Simulation summary

* Lu-substituted polar orthorhombic Hf0.5Zr0.5O2 with Lu on 6.25% of cation sites and 1.56% of the O sites vacant to compensate it, epitaxial constraint: polar phase (001), biaxial strain +2%, orientation of lowest energy for this phase, 1 SQS, Hf15Zr15Lu2O63: HSE06 on r2SCAN+rVV10 geometries (remark: not checked against measurements) energy relative to the polar orthorhombic Pca2_1 film -13.5 meV per formula unit
* orthorhombic antipolar Hf0.5Zr0.5O2 (space group No. 61, Pbca) containing gallium on 12.5% of its cation sites and charge-balancing oxygen vacancies on 3.12% of its O sites, epitaxial constraint: polar phase (001), biaxial strain -2%, orientation of lowest energy for this phase, 1 SQS, Hf14Zr14Ga4O62: r2SCAN meta-GGA (remark: not checked against measurements) energy relative to the polar orthorhombic Pca2_1 film 4.9 meV per formula unit
* Sc-doped m-HfO2 (P21/c), 12.5 cat% Sc, with 3.12% compensating O vacancies, epitaxial constraint: polar phase (001), biaxial strain +2%, orientation of lowest energy for this phase, 1 SQS, Hf28Sc4O62: DFT-LDA (remark: not checked against measurements) energy relative to the polar orthorhombic Pca2_1 film -79.5 meV per formula unit
* Ce-doped m-ZrO2 (P21/c), 12.5 cat% Ce, epitaxial constraint: polar phase (001), biaxial strain +2%, orientation of lowest energy for this phase, 1 SQS, Zr28Ce4O64: r2SCAN meta-GGA (remark: not checked against measurements) energy relative to the polar orthorhombic Pca2_1 film -57.1 meV per formula unit
* Ba-doped m-Hf0.5Zr0.5O2 (P21/c), 6.25 cat% Ba, with 3.12% compensating O vacancies, epitaxial constraint: polar phase (111), biaxial strain 0%, orientation of lowest energy for this phase, 1 SQS, Hf15Zr15Ba2O62: r2SCAN+rVV10 (remark: not checked against measurements) energy relative to the polar orthorhombic Pca2_1 film 70.1 meV per formula unit
* polar orthorhombic (Pca21) HfO2 with Ba on 6.25% of the cation sites and compensating vacancies on 3.12% of the O sites, clamped to the polar phase's (111) plane at 0% biaxial strain, in its own lowest orientation, one quasi-random Hf30Ba2O62 cell: DFT (PBEsol) (remark: not checked against measurements) energy relative to the polar orthorhombic Pca2_1 film 0.0 meV per formula unit
* charge-compensated Ga-doped tetragonal ZrO2 (P42/nmc) with Ga on 6.25% of cation sites and vacancies on 1.56% of O sites, epitaxial constraint: polar phase (001), biaxial strain -2%, orientation of lowest energy for this phase, 1 SQS, Zr30Ga2O63: DFT-LDA (remark: the same calculation in r2SCAN+rVV10 missed its lab check) energy relative to the polar orthorhombic Pca2_1 film -33.5 meV per formula unit
* orthorhombic antipolar Hf0.5Zr0.5O2 (space group No. 61, Pbca) containing zinc on 3.12% of its cation sites and charge-balancing oxygen vacancies on 1.56% of its O sites, epitaxial constraint: polar phase (111), biaxial strain +2%, orientation of lowest energy for this phase, 1 SQS, Zr16Hf15ZnO63: DFT-LDA (remark: not checked against measurements) energy relative to the polar orthorhombic Pca2_1 film 0.3 meV per formula unit
* orthorhombic antipolar HfO2 (space group No. 61, Pbca) containing lanthanum on 6.25% of its cation sites and charge-balancing oxygen vacancies on 1.56% of its O sites, epitaxial constraint: polar phase (001), biaxial strain -2%, orientation of lowest energy for this phase, 1 SQS, Hf30La2O63: r2SCAN meta-GGA (remark: not checked against measurements) energy relative to the polar orthorhombic Pca2_1 film -35.0 meV per formula unit
* charge-compensated Ca-doped tetragonal HfO2 (P42/nmc) with Ca on 6.25% of cation sites and vacancies on 3.12% of O sites, epitaxial constraint: polar phase (111), biaxial strain +2%, orientation of lowest energy for this phase, 1 SQS, Hf30Ca2O62: r2SCAN+rVV10 (remark: this method missed its lab check; the tetragonal cell is distorted, and is tetragonal only on average) energy relative to the polar orthorhombic Pca2_1 film -17.4 meV per formula unit
* Sr-doped m-ZrO2 (P21/c), 6.25 cat% Sr, with 3.12% compensating O vacancies, epitaxial constraint: polar phase (001), biaxial strain -2%, orientation of lowest energy for this phase, 1 SQS, Zr30Sr2O62: HSE06 on r2SCAN+rVV10 geometries (remark: not checked against measurements) energy relative to the polar orthorhombic Pca2_1 film -10.7 meV per formula unit
* antipolar orthorhombic (Pbca) Hf0.5Zr0.5O2 with Y on 6.25% of the cation sites and Ta on 6.25% of the cation sites, clamped to the polar phase's (001) plane at -2% biaxial strain, in its own lowest orientation, one quasi-random Hf14Zr14Y2Ta2O64 cell: DFT-LDA (remark: not checked against measurements) energy relative to the polar orthorhombic Pca2_1 film -46.1 meV per formula unit